Simulation summary

HSE06 predicts that substitutional osmium on the silicon site (Os(Si)) in 4H-SiC (P63mc) (4H polytype, charge -1, spin 1/2, on the hexagonal site of Si, about Cs symmetry, nucleus: Si with 4 C at 1.88 to 1.90 Å, 3.09 Å from the atom with the most spin, mean of 2 alike) (remark: the isotropic part lacks core polarization) has a principal ²⁹Si hyperfine value (smallest in size) of -12.9 MHz, a principal ²⁹Si hyperfine value (middle in size) of -13.2 MHz and a principal ²⁹Si hyperfine value (largest in size) of -15.8 MHz.
HSE06 predicts that Y on Si's site in zinc-blende SiGe (F-43m) (an ordered alloy, charge 0, spin 1/2, about Cs symmetry, nucleus: Si with 4 Ge at 2.37 to 2.42 Å, 2.37 Å from the atom with the most spin, mean of 2 alike) (remark: sensitive to the k-mesh; the isotropic part lacks core polarization) has a principal ²⁹Si hyperfine value (smallest in size) of -13.7 MHz, a principal ²⁹Si hyperfine value (middle in size) of -15.4 MHz and a principal ²⁹Si hyperfine value (largest in size) of -21.9 MHz.
HSE06 gives the boron-phosphorus pair (B(Si)–P(Si)) in hafnon (HfSiO4) (charge -1, spin 1/2, about C1 symmetry, nucleus: Si with 4 O at 1.62 to 1.63 Å, 5.49 Å from the atom with the most spin) (remark: this charge is never the stable one; the isotropic part lacks core polarization) a principal ²⁹Si hyperfine value (smallest in size) of -1.46 MHz, a principal ²⁹Si hyperfine value (middle in size) of -1.55 MHz and a principal ²⁹Si hyperfine value (largest in size) of -2.13 MHz.
HSE06 predicts that Al on Y's site next to Si on Y's site in cubic Y2O3 (Ia-3) (charge 0, spin 1/2, on the Y site with 6 O at a mean 2.28 Å and the Y site with 6 O at a mean 2.28 Å, about C1 symmetry, nucleus: Si with 4 O at 1.66 to 1.69 Å, part of the defect, 3.81 Å from the atom with the most spin) (remark: this charge is never the stable one; the isotropic part lacks core polarization) has a principal ²⁹Si hyperfine value (smallest in size) of -17.6 MHz, a principal ²⁹Si hyperfine value (middle in size) of -17.8 MHz and a principal ²⁹Si hyperfine value (largest in size) of -19.7 MHz.